DFT results

Calculations on Sr2RuN2 (space group I4/mmm) with r2SCAN meta-GGA yield a lowest zone-center optical phonon frequency (negative if imaginary) of 106.4 1/cm.